With DFT-r2SCAN, we obtain for the (010) surface of Cu2SiS3 (Fdd2) (11.0 Å film) a γ_surf of 0.47 J/m².